Compound	Symmetry	Case	experimental value	Theory	Remark	Surface energy γ [J m-2]
Ba2CoB2O6(010) surface	C2/m	7.9 Å film	-	PBEsol	not the ground state	0.88
Ga-III(110) surface	-	6.0 Å film	Ga (Cmce): mean surface energy = 0.77 J/m² (293 K)	r2SCAN+rVV10	-	0.76